HSE06 gives a Pt_Ga center in wurtzite GaN in P63mc (remark: spin-orbit coupling matters here, and is left out; less sure for a partly filled d or f shell; a charge may not be stable; the host's gap may be too narrow) a transition level above valence band (-1/-2) of 3.04 eV and a transition level below conduction band (-1/-2) of 0.17 eV.

rev-vdW-DF2 predicts that potassium adatom on a free-standing trigonal-prismatic (2H) MoS2 monolayer (remark: a shallow level, mostly set by the cell's size; depends on the cell's size; such values missed their lab check) has a transition level above valence band (+1/0) of 1.38 eV, a transition level below conduction band (+1/0) of 0.35 eV and a transition level relative to the vacuum level (+1/0) of -4.78 eV.

HSE06 predicts that a Na_Hf center in tetragonal HfO2 (remark: the host's gap may be too narrow) has a transition level above valence band (-1/-3) of 1.59 eV and a transition level below conduction band (-1/-3) of 4.72 eV.

HSE06 gives a C_i center in alpha-Al2O3 (net spin 0 μB at charge +4 and 1 μB at charge +3, in a metastable form at charge +3) (remark: the same atoms are lower as another defect; an unsure charge correction) a transition level above valence band (+4/+3) of 5.89 eV and a transition level below conduction band (+4/+3) of 2.22 eV.

dielectric-dependent range-separated hybrid r2SCAN gives V_Se in free-standing monolayer 2H-MoSe2 (remark: such values missed their lab check) a transition level above valence band (+1/0) of -0.01 eV, a transition level below conduction band (+1/0) of 2.44 eV, a transition level relative to the vacuum level (+1/0) of -5.99 eV, a transition level above valence band (0/-1) of 1.74 eV, a transition level below conduction band (0/-1) of 0.70 eV and a transition level relative to the vacuum level (0/-1) of -4.25 eV.

rev-vdW-DF2 gives Al adsorbed on free-standing monolayer 1T-PtSe2 (remark: depends on the cell's size; the same atoms are lower as another defect; such values missed their lab check) a transition level above valence band (+1/0) of 0.51 eV, a transition level below conduction band (+1/0) of 0.80 eV, a transition level relative to the vacuum level (+1/0) of -5.35 eV, a transition level above valence band (0/-1) of 1.49 eV, a transition level below conduction band (0/-1) of -0.19 eV and a transition level relative to the vacuum level (0/-1) of -4.37 eV.

r2SCAN with HSE06 band edges + a hydrogenic model with r2SCAN's band mass predicts that a Na_i center in wurtzite ZnO (remark: a lower state may be missing; the host's gap may be too narrow) has a transition level above valence band (+1/0) of 2.51 eV and a transition level below conduction band (+1/0) of 0.03 eV.

HSE06 gives oxygen interstitial (O_i) in amorphous Ga-Zn oxide with Ga:Zn = 2:1 (at a site where it rests at charge 0 as a peroxide ion, with O bonded to Ga at 2.04 Å, Ga at 2.21 Å, and O bonded to Zn at 1.94 Å, Ga at 2.03 Å) (remark: a learned potential made the glass; not checked against measurements, and a related check on crystals missed; one site in one model) a transition level above valence band (0/-2) of 1.58 eV.

HSE06 gives Sb on Hf's site in HfZrO4 in P21 (an ordered alloy) (remark: the host's gap may be too narrow; this method missed its lab check) a transition level above valence band (+1/-1) of 3.26 eV and a transition level below conduction band (+1/-1) of 2.48 eV.

r2SCAN with HSE06 band edges predicts that a Mn_i center in sinoite (Si2ON2) (remark: a lower state may be missing; less sure for a partly filled d or f shell; a charge may not be stable; the host's gap may be too narrow) has a transition level above valence band (-1/-2) of 6.02 eV and a transition level below conduction band (-1/-2) of 0.60 eV.

r2SCAN+rVV10 gives (Cr_WV_S) pair in suspended monolayer 2H-WS2 (remark: such values missed their lab check) a transition level above valence band (+1/0) of -0.22 eV, a transition level below conduction band (+1/0) of 2.19 eV, a transition level relative to the vacuum level (+1/0) of -6.17 eV, a transition level above valence band (0/-1) of 1.02 eV, a transition level below conduction band (0/-1) of 0.96 eV and a transition level relative to the vacuum level (0/-1) of -4.93 eV.

HSE06 predicts that a Hf_Li center in ferroelectric LiNbO3 in R3c (remark: spin-orbit coupling matters here, and is left out; less sure for a partly filled d or f shell; the host's gap is unsure) has a transition level above valence band (+3/+2) of 4.32 eV and a transition level below conduction band (+3/+2) of 0.91 eV.

HSE06 predicts that interstitial W in diamond cubic Si in Fd-3m (remark: a lower state may be missing; spin-orbit coupling matters here, and is left out; less sure for a partly filled d or f shell; this method missed its lab check) has a transition level above valence band (+1/0) of 0.38 eV and a transition level below conduction band (+1/0) of 0.76 eV. Measurements on Si (Fd-3m) find a defect level above the valence band of 0.4 eV (for W, donor, probably interstitial) and a defect level above the valence band of 0.4 eV (for W, donor, interstitial W, DLTS).

r2SCAN+rVV10 + SOC predicts that Cr on W's site beside O on Se's site in free-standing monolayer 2H-WSe2 (remark: such values missed their lab check) has a transition level above valence band (0/-1) of 0.97 eV, a transition level below conduction band (0/-1) of 0.44 eV, a transition level relative to the vacuum level (0/-1) of -4.12 eV, a transition level above valence band (-1/-2) of 2.11 eV, a transition level below conduction band (-1/-2) of -0.70 eV and a transition level relative to the vacuum level (-1/-2) of -2.98 eV.

r2SCAN+rVV10 + SOC predicts that Si on S's site in free-standing monolayer 1T-HfS2 (remark: such values missed their lab check) has a transition level above valence band (0/-1) of 1.23 eV, a transition level below conduction band (0/-1) of 0.33 eV, a transition level relative to the vacuum level (0/-1) of -5.41 eV, a transition level above valence band (-1/-2) of 1.67 eV, a transition level below conduction band (-1/-2) of -0.11 eV and a transition level relative to the vacuum level (-1/-2) of -4.97 eV.

dielectric-dependent range-separated hybrid r2SCAN predicts that substitutional chlorine on the nitrogen sublattice of an unsupported β-ZrNCl monolayer (remark: depends on the cell's size; such values missed their lab check) has a transition level above valence band (+2/+1) of 2.47 eV, a transition level below conduction band (+2/+1) of 1.41 eV and a transition level relative to the vacuum level (+2/+1) of -5.50 eV.

DD-RSH-CAM predicts that an As_Al center in rhombohedral AlF3 (remark: the host's gap may be too wide) has a transition level above valence band (-2/-3) of 13.44 eV, a transition level below conduction band (-2/-3) of 2.08 eV, a transition level above valence band (-3/-4) of 14.43 eV and a transition level below conduction band (-3/-4) of 1.08 eV.

HSE06 gives a Ru_i center in ferroelectric LiTaO3 (remark: a lower state may be missing; less sure for a partly filled d or f shell; the host's gap is unsure; this method missed its lab check) a transition level above valence band (+4/+3) of 2.28 eV, a transition level below conduction band (+4/+3) of 3.20 eV, a transition level above valence band (+3/+2) of 2.81 eV, a transition level below conduction band (+3/+2) of 2.68 eV, a transition level above valence band (+2/0) of 4.68 eV and a transition level below conduction band (+2/0) of 0.81 eV.

HSE06 gives an Os_Si center in beta-Si3N4 (net spin 1 μB at charge -1 and 0 μB at charge -2, in a metastable form at charge -1) (remark: one charge is never the lowest (negative U); the spin is unsure) a transition level above valence band (-1/-2) of 2.00 eV and a transition level below conduction band (-1/-2) of 3.77 eV.

HSE06 gives interstitial C in β-Ga2O3 in C2/m (net spin 1 μB at charge +1 and 0 μB at charge 0, in a metastable form at charge +1) (remark: one charge is never the lowest (negative U)) a transition level above valence band (+1/0) of 2.84 eV and a transition level below conduction band (+1/0) of 1.36 eV.

r2SCAN gives the (H_i–As_Si) defect complex in low quartz (SiO2) (net spin 0 μB at charge +2 and 1 μB at charge +1) (remark: it has rearranged away from the named sites; one charge is never the lowest (negative U); the pair isn't bound at some charges; this method missed its lab check) a transition level above valence band (+2/+1) of 1.85 eV and a transition level below conduction band (+2/+1) of 4.76 eV.

HSE06 predicts that a Cu_i center in cubic Dy2O3 (remark: a lower state may be missing; the carriers may be the host's own; less sure for a partly filled d or f shell; a charge may not be stable; the host's gap may be too narrow; this method missed its lab check) has a transition level above valence band (+3/+2) of 0.19 eV and a transition level below conduction band (+3/+2) of 5.28 eV.

DD-r2SCAN predicts that interstitial O next to interstitial O in InGaZnO4 in P2/m (with its cations ordered, in its lowest form at each charge) (remark: the pair may not be bound; not checked against measurements) has a transition level above valence band (0/-2) of 2.98 eV, a pressure coefficient of the transition level's height above the valence band (0/-2) of -11 meV/GPa and a pressure coefficient of the transition level's depth below the conduction band (0/-2) of 34 meV/GPa.

r2SCAN gives C on N's site next to a vacancy of N in BN in F-43m (in its lowest form at each charge) (remark: not checked against measurements) a transition level above valence band (+1/0) of 0.87 eV, a pressure coefficient of the transition level's height above the valence band (+1/0) of -17 meV/GPa and a pressure coefficient of the transition level's depth below the conduction band (+1/0) of 20 meV/GPa.

DD-RSH-CAM gives a F_As center in zinc-blende AlAs in F-43m a transition level above valence band (+2/0) of 0.91 eV and a transition level below conduction band (+2/0) of 1.32 eV.

r2SCAN+rVV10 with HSE06 band edges predicts that a Fe_i center in wurtzite CdS in P63mc (remark: a lower state may be missing; less sure for a partly filled d or f shell) has a transition level above valence band (+2/+1) of 1.32 eV and a transition level below conduction band (+2/+1) of 0.91 eV.

r2SCAN with HSE06 band edges gives an Al_C center in 4H-SiC (on the 2b site with 4 Si neighbours at a mean 1.88 Å) (remark: a charge may not be stable; an unsure finite-size correction; the host's gap may be too narrow; this method missed its lab check) a transition level above valence band (+5/+4) of 0.11 eV and a transition level below conduction band (+5/+4) of 3.03 eV.

G₀W₀@r2SCAN + r2SCAN relaxation energies gives an As_N center in wurtzite AlN (remark: the host's gap may be too narrow; not converged with the cell's size; not checked against measurements) a transition level above valence band (+1/0) of 1.49 eV.

HSE06 gives the (O_i–F_i) defect complex in zinc-blende SiGe (an ordered alloy, in its lowest form at each charge) (remark: not checked against measurements) a transition level above valence band (+1/-1) of 0.44 eV, a pressure coefficient of the transition level's height above the valence band (+1/-1) of -25 meV/GPa and a pressure coefficient of the transition level's depth below the conduction band (+1/-1) of 7 meV/GPa.

DD-r2SCAN predicts that P on Si's site in ZrSiO4 in I41/amd (in its lowest form at each charge) (remark: not checked against measurements) has a transition level above valence band (+1/-1) of 6.52 eV, a pressure coefficient of the transition level's height above the valence band (+1/-1) of 21 meV/GPa and a pressure coefficient of the transition level's depth below the conduction band (+1/-1) of 6 meV/GPa.

r2SCAN+rVV10 + SOC gives yttrium adatom on a free-standing trigonal-prismatic (2H) MoTe2 monolayer (remark: such values missed their lab check) a transition level above valence band (+2/+1) of -0.13 eV, a transition level below conduction band (+2/+1) of 1.17 eV, a transition level relative to the vacuum level (+2/+1) of -5.08 eV, a transition level above valence band (+1/0) of 0.60 eV, a transition level below conduction band (+1/0) of 0.44 eV and a transition level relative to the vacuum level (+1/0) of -4.35 eV.

r2SCAN with HSE06 band edges predicts that a Cr_B center in cubic BAs (remark: less sure for a partly filled d or f shell; a charge may not be stable; this method missed its lab check) has a transition level above valence band (0/-2) of 1.80 eV and a transition level below conduction band (0/-2) of 0.02 eV.